Calculations on the Re(Al) defect in luzonite AlGa3As4 (ordered phase of the alloy) with DD-RSH-CAM yield a closest rhenium–arsenic distance, charge state 0 of 2.39 angstrom, a rhenium displacement from the lattice site in the 0 charge state of 0.01 angstrom, a closest rhenium–arsenic distance, charge state -1 of 2.39 angstrom and a rhenium displacement from the lattice site in the -1 charge state of 0.13 angstrom.